According to HSE06@PBE, Ga5AlN6 (space group P31m) (+1.5% biaxial strain in the (0001) plane) has a computed direct gap Eg,dir of 3.115 eV.